Calculations on C2H12F6N2Si [Pnnm] with r2SCAN+rVV10 yield a valence-band separation Ev1 − Ev2 of 0.00 eV.